Computed values

## Zr(NEtMe)4 adsorbed on hydroxylated monoclinic ZrO2(-111), with 4.5 bridging OH per nm², coverage 0.75 × 10¹⁴ cm⁻², molecular state
r2SCAN+rVV10 results
remark: a bond of the surface opens
net Bader charge on the adsorbate: 0.07 e
vacuum level shift on adsorption: -0.41 eV

## SiCl4 adsorbed on chlorinated α-Al2O3(0001), with 5.1 terminal Cl and 5.1 bridging OH per nm², coverage 0.73 × 10¹⁴ cm⁻², molecular state
r2SCAN+rVV10 results
net Bader charge on the adsorbate: 0.00 e
vacuum level shift on adsorption: -0.01 eV

## Al(CH<sub>3</sub>)<sub>3</sub> on Al-terminated θ-CuAl<sub>2</sub>(001) with 5.5 preadsorbed Cl atoms per nm², 1.46 nm² surface supercell
rev-vdW-DF2 results
remark: the surface itself rearranges; the layer rearranges into a higher form than its reference, and a lower one may exist
net Bader charge on the adsorbate: 0.06 e
work function change on adsorption: -0.46 eV
highest harmonic wavenumber of the adsorbate: 3071 cm-1

## HNMe2 adsorbed on aminated monoclinic HfO2(001), with 3.8 bridging NH2 and 3.8 bridging OH per nm², coverage 0.95 × 10¹⁴ cm⁻², molecular state
r2SCAN+rVV10 results
remark: the surface is metastable, as it has a lower form
net Bader charge on the adsorbate: 0.04 e
vacuum level shift on adsorption: -0.52 eV

## Mo(CH2CHCH2) adsorbed on Mo(110)
rev-vdW-DF2 results
net Bader charge on the adsorbate: -0.96 e
work function change on adsorption (one adsorbate per 1.12 nm²): -0.76 eV
highest harmonic wavenumber of the adsorbate: 2949 cm-1

## SiClF<sub>2</sub> adsorbed on Si-terminated TiSi<sub>2</sub>(111) (Strukturbericht C54)
rev-vdW-DF2 results
net Bader charge on the adsorbate: -0.49 e
work function change on adsorption (one adsorbate per 1.36 nm²): 0.67 eV
highest harmonic wavenumber of the adsorbate: 810 cm-1

## cyclo-[CH(Si)CHCHCHCH] on Si-terminated NbSi<sub>2</sub>(10-12)
rev-vdW-DF2 results
net Bader charge on the adsorbate: -1.05 e
work function change on adsorption (one adsorbate per 1.53 nm²): -0.48 eV
highest harmonic wavenumber of the adsorbate: 3104 cm-1

## Ru(CH2CHCHCH2)(PhEt) adsorbed on Ru(0001) precovered with 10.1 H per nm², 1.59 nm² cell, PhEt: ethylbenzene
rev-vdW-DF2 results
remark: the search may have missed a lower arrangement of the layer
net Bader charge on the adsorbate: -0.28 e
work function change on adsorption: -1.12 eV
highest harmonic wavenumber of the adsorbate: 3115 cm-1

## 2,3-dimethyl-1,3-butadiene adsorbed on α-cristobalite SiO2(101) with 4.9 single silanols per nm², coverage 0.61 × 10¹⁴ cm⁻², molecular state
r2SCAN+rVV10 results
net Bader charge on the adsorbate: 0.06 e
vacuum level shift on adsorption: -0.17 eV

## Al(Me-amd)I adsorbed on Al/Ni-terminated NiAl(110), Me-amd: N,N'-dimethylacetamidinate
rev-vdW-DF2 results
net Bader charge on the adsorbate: 0.25 e
work function change on adsorption (one adsorbate per 0.94 nm²): -0.86 eV
highest harmonic wavenumber of the adsorbate: 3057 cm-1

## SiBr<sub>4</sub> adsorbed on Ir(111)-(2×2)-O with 0.25 ML O in fcc hollows, coverage 0.98 × 10¹⁴ cm⁻², molecular state
r2SCAN+rVV10 results
remark: at best metastable, as a reacted form is lower in r2SCAN+rVV10
net Bader charge on the adsorbate: 0.62 e
work function change on adsorption: -0.22 eV

## MoCp adsorbed on Si-terminated Mo3Si(110)
rev-vdW-DF2 results
net Bader charge on the adsorbate: 0.31 e
work function change on adsorption (one adsorbate per 1.35 nm²): -0.50 eV
highest harmonic wavenumber of the adsorbate: 3158 cm-1